{"formula": "(NH4)8IrO4(IO4)7", "sg": "P-4", "xc": "HSE06+D3", "remark": "the magnetic order is undecided", "largest atom-resolved magnetic moment [Bohr magnetons]": 0.59, "magnetization [T]": 0.03}
{"formula": "CaPbTe2", "sg": "I41/amd", "case": "(100) face", "xc": "r2SCAN+rVV10", "E_vac − E_VBM [eV]": 4.79}
{"formula": "Sn5As6", "sg": "P3m1", "case": "no spin", "xc": "DFT-r2SCAN", "formation enthalpy [eV atom⁻¹]": 0.01}
{"formula": "Li7CuCo8C32O32", "sg": "P-43m", "case": "(111) face, spin-paired calculation", "xc": "DFT-r2SCAN", "surface energy [J m⁻²]": 0.20}
{"formula": "InSbSe", "sg": "P3m1", "case": "neutral vacant antimony site (Va_Sb), in the antimony-rich limit", "xc": "r2SCAN+rVV10", "E_f [eV]": 1.88}
{"formula": "Zr15WN16", "sg": "P-3m1", "case": "(10-10) face", "xc": "the study of adsorption in HSE06+D4 (starting from r2SCAN's structures)", "E_ads(N) from HSE06+D4 [eV]": -1.49}
{"formula": "calcite-type scandium borate", "xc": "HSEsol", "theoretical direct band gap [eV]": 6.33, "ρ_calc [g/cm³]": 3.52, "signed distance to the hull of all other phases (positive above) [meV/atom]": 10, "measured": "density 3.47 g/cm³ (calcite, X-ray)"}
{"formula": "BaDyCuTe3", "sg": "Cmcm", "xc": "r2SCAN+rVV10", "shear modulus [GPa]": 22, "Young's modulus [GPa]": 56}
{"formula": "Th10Bi7", "sg": "P-31m", "xc": "r2SCAN+rVV10", "average volume per atom [Å^3/atom]": 31.2}
{"formula": "half-Heusler ThNiSn", "xc": "DFT-r2SCAN", "formation enthalpy [eV atom⁻¹]": -0.73}
{"formula": "Pt3Al", "sg": "P4/mbm", "case": "(101) surface", "xc": "DFT-r2SCAN", "remark": "on (101), O next to Al, H to Pt", "Ea(H2O* dissociation, r2SCAN) [eV]": 0.48, "r2SCAN transition-state energy for H2O dissociation [eV]": -0.26, "H2O dissociated-state energy with the fragments next to each other (r2SCAN meta-GGA) [eV]": -0.94}
{"formula": "Li2Cd2S3", "sg": "R-3m", "xc": "r2SCAN+rVV10", "average volume per atom [Å^3/atom]": 17.9}
{"formula": "MgZn2Te2Se", "sg": "P3m1", "xc": "DFT-r2SCAN", "average volume per atom [Å^3/atom]": 27.9}
{"formula": "Sr16AuHf15O48", "sg": "P-1", "xc": "DFT-r2SCAN", "ρ_calc [g/cm³]": 7.68, "signed distance to the hull of all other phases (positive above) [meV/atom]": 19, "cohesive energy of the solid [eV atom⁻¹]": 6.80}
{"formula": "KZr4Ge4Sb2Te2", "sg": "I4/mmm", "case": "(001) face", "xc": "r2SCAN+rVV10", "surface energy [J m⁻²]": 0.45}
{"formula": "Rb3Li2CuMg2ZnTeS5", "sg": "Imm2", "xc": "r2SCAN+rVV10", "formation enthalpy [eV atom⁻¹]": -1.30}
{"formula": "Mg2TaN3", "sg": "C2/c", "xc": "DD-r2SCANH with spin-orbit coupling", "DD-r2SCANH minimum direct gap minus fundamental gap [eV]": 0.56}
{"formula": "Ti6Sn2C5", "sg": "P-3m1", "case": "(0001) surface", "xc": "DFT-r2SCAN", "surface energy [J m⁻²]": 0.63}
{"formula": "ReCoP", "sg": "Pnma", "xc": "DFT-r2SCAN", "bulk modulus K [GPa]": 290}
{"formula": "Pb31PdSe32", "sg": "C2/m", "xc": "HSEsol", "theoretical E_gap [eV]": 0.48}
{"formula": "Sc3ZrSi3Bi", "sg": "Cmcm", "xc": "r2SCAN+rVV10", "formation enthalpy [eV atom⁻¹]": -0.81}
{"formula": "La3NTe3", "sg": "Pnma", "xc": "r2SCAN+rVV10", "bulk modulus K [GPa]": 55}
{"formula": "Ca2SiO4 (dicalcium silicate)", "sg": "R-3", "xc": "DFT-r2SCAN", "ρ_calc [g/cm³]": 2.87, "signed distance to the hull of all other phases (positive above) [meV/atom]": 82, "cohesive energy of the solid [eV atom⁻¹]": 6.13, "measured": "Ca2SiO4 (monoclinic (belite), P21/c): density 3.28 g/cm³"}
{"formula": "LiMgOF", "sg": "P4/mmm", "xc": "DFT-r2SCAN", "net magnetic moment μ [μB/atom]": 0.00}